Calculated properties

When rhombohedral AlPd₂La (R3̄m, No. 166) is calculated with optB88-vdW, the ΔE_f is -0.9 eV atom⁻¹. We ran PBEsol on Rb3InP2 (Ibam) and found that its ΔE_f is -0.4 eV atom⁻¹. When tetragonal Sr₄SSe₃ (P4/mmm, No. 123) is calculated with PET-OMAD-S (machine-learned potential), the ΔE_f is -2.1 eV atom⁻¹. We ran mBEEF on tetragonal NiNb (P4/mmm, No. 123) and found that its ΔE_f is -0.2 eV atom⁻¹. In the lab, NiNb (phase not stated) shows a formation enthalpy of -45.2 kJ/mol.